Task: estimate the LAK result for interstitial C in a stack of amorphous HfO$_{2}$ sandwiched between TiN(001) electrodes (at interface 1, within the outer electrode plane, coverage 8.6×10¹³ cm⁻²) (remark: one site in one model; only its sign was checked against measurements).
Answer: change in electron barrier height, ΔΦ$_{B}$,n (positive = higher EWF) 0.17 eV